DFT results

PET-MAD-S 1.6 (machine-learned potential) predicts that Cd4SnSe5 (I4/mmm) (+2% uniaxial strain along [110]) has a lowest zone-center optical phonon frequency (negative if imaginary) of 27.59 cm-1.
PBEsol gives Sn6Si3Ge (R3m) (at 1.5 GPa) a lowest zone-center optical phonon frequency (negative if imaginary) of 27.77 cm-1.
r2SCAN gives Rh2AuGe (P4/mmm) (on the lattice of Rh2CuGe) a lowest zone-center optical phonon frequency (negative if imaginary) of 38.26 cm-1.
PBEsol gives HInSe2 (R3m) a lowest zone-center optical phonon frequency (negative if imaginary) of 100.5 cm-1.
rVV10 gives kawazulite (Bi2Te2Se) (-1.5% uniaxial strain along [1-100]) a lowest zone-center optical phonon frequency (negative if imaginary) of 36.59 cm-1.
r2SCAN predicts that RbCu3S2 (C2/m) has a lowest zone-center optical phonon frequency (negative if imaginary) of 43.63 cm-1.
PET-OMAD-S (machine-learned potential) predicts that Ti2Nb2VN5 (P3m1) has a lowest zone-center optical phonon frequency (negative if imaginary) of 101.3 cm-1.
HSE06 predicts that Sc3Pd2Mg3Si (P-62m) has a lowest zone-center optical phonon frequency (negative if imaginary) of 84.94 cm-1.